compound & functional & remark & valence offset (film less substrate) [eV] & conduction offset (film less substrate) [eV] \\
\hline
InGaSb₂(112) [P4̄m2] [zincblende (110)] covered by CdZnTe₂(100) [P4̄m2] [zincblende (110)], fit 3 & r²SCAN+rVV10 with dielectric-dependent hybrid r²SCAN band edges & not checked against measurements & -0.91 & 0.84 \\
Ga₇Te₁₀(011̄2) [R32] covered by AlInAs₂(112) [P4̄m2] [zincblende (110)] & r²SCAN+rVV10 with HSE06 band edges & - & 0.14 & 0.05 \\
CdZnTe₂(112) [P4̄m2] [zincblende (110)] covered by GaSb(110) [F4̄3m] & r²SCAN+rVV10 & not checked against measurements & 0.60 & -0.23 \\
BiO₂(111) [C2/c] covered by YF₃(101) [Pnma] & r²SCAN+rVV10 with HSE06 band edges & - & -2.71 & 5.29 \\
P63/mmc InGaO3(11-20) on Fm-3m MgO(100) & r²SCAN+rVV10 with HSE06 band edges & - & -0.24 & -3.63 \\
Sr₂NBr(101̄1) [R3̄m] covered by Cu₂MgSiS₄(110) [Pmn2₁] & r²SCAN+rVV10 with HSE06 band edges & - & -0.96 & -0.73 \\
HfO₂(100) [P4₂/nmc] covered by Ge₂ON₂(110) [Cmc2₁] & r²SCAN+rVV10 with HSE06 band edges & - & 0.51 & -1.34 \\
MoO₃(100) [Pnma] covered by GaSb(100) [F4̄3m] & r²SCAN+rVV10 with HSE06 band edges & - & 3.12 & 0.53 \\
LuNiSb(110) [F4̄3m] covered by BaNb₂O₆(010) [C222₁] & r²SCAN+rVV10 with HSE06 band edges & - & -4.06 & -0.06 \\
Cs₂ZrCl₆(100) [Fm3̄m] covered by SrO(100) [Fm3̄m] & r²SCAN+rVV10 with HSE06 band edges & - & 2.11 & 1.97 \\
LiOH(001) [P4/nmm] covered by SrGeO₃(101̄) [C2/c] & r²SCAN+rVV10 with HSE06 band edges & - & -0.86 & -1.78 \\
F-43m ZnS(100) on I4/mmm Ba4Sb2O(001) & r²SCAN+rVV10 with HSE06 band edges & - & -2.00 & 0.45 \\